Calculations on an ultrathin sheet of GeP (biaxially strained in plane by -2.4%) with PW91 (remark: doubtful) yield a reciprocal of the direction-averaged inverse hole effective mass of 0.331 m₀. With r²SCAN, we obtain for KBiTi2O6 [P4/mmm] (pressurized to 10 GPa) (remark: doubtful) a reciprocal of the direction-averaged inverse hole effective mass of 1.487 m₀.